Simulation summary

Q: What does HISS give for a Si dangling bond with threefold C back-bonding near the nitrided SiO2/4H-SiC interfaces on the polar c-plane faces (0.7 Å into the 4H-SiC from interface 1, the Si face, (0001), of 4H-SiC against nitrided SiO2, total charge 0, reaction: Si• + HCl → Si-Cl + H) (remark: one path at one site in one model; not checked against measurements)?
A: The forward energy barrier is 0.25 eV, the ETS − EFS is 0.77 eV and the energy of reaction (final minus initial state) is -0.52 eV.

Q: What does HSE06 hybrid DFT give for an O₂Si-back-bonded Si dangling bond near the SiO2/Si(001) interface of model 2 (0.9 Å into the amorphous SiO2 from interface 1, total charge 0, reaction: Si-F + H2O → Si-OH + HF) (remark: one path at one site in one model; not checked against measurements)?
A: The forward energy barrier is 1.42 eV.